Computed values

Formula	Symmetry	Method	Shear modulus (VRH average) [GPa]	Young's modulus E in the Hill approximation [GPa]	Polycrystalline Poisson's ratio ν (Hill average)	Polycrystalline P-wave velocity [km/s]	Isotropic aggregate V_S [km/s]	Debye characteristic temperature from elastic data [K]
ZnSiO3	Cm	SevenNet-l3i5+D3(BJ) (machine-learned potential)	48.45	128.3	0.324	6.293	3.213	497.3